Simulation summary

Formula & Symmetry & Case & Theory & Result \\
\hline
Hg₃Cd₃STe₅ & Pmmm, no. 47 & at 6 gigapascals & SevenNet-l3i5 (machine-learned potential) & cell volume per atom 25 Å3/atom \\
CoPdNi₂Si₈ & Cm, no. 8 & +1.6% biaxial strain in (010), no Poisson relaxation & GGA-PBEsol & D(E) averaged from about 0.4 eV below to about 0.4 eV above EF 0.241 states/eV per atom; energy difference ΔE with respect to the unstrained lattice 7.379 meV/atom; average in-plane stress (σxx + σyy)/2 (tensile > 0) 5.437 GPa \\